Simulation summary

| formula | system | theory | result |
|---|---|---|---|
| Hf$_{0.5}$Zr$_{0.5}$O$_{2}$ in the monoclinic P21/c phase, Y substituting on 6.25% of cation sites and Cl on 3.12% of anion sites | σ = 0, single SQS configuration, Hf$_{15}$Zr$_{15}$Y$_{2}$O$_{62}$Cl$_{2}$ | r²SCAN+rVV10 | effective coordination number of O 3.4; mean bond length of oxygen atoms 2.144 Å; effective coordination number of Cl 3.5; mean bond length of chlorine atoms 2.593 Å |
| sphalerite-structure ZnO:(Li,Y) with 4.17 at.% Li and 4.17 at.% Y relative to all cations | σ = 0, single SQS configuration, Zn$_{44}$Li$_{2}$Y$_{2}$O$_{48}$ | r²SCAN+rVV10 | effective coordination number of O 4.0; mean bond length of oxygen atoms 1.972 Å |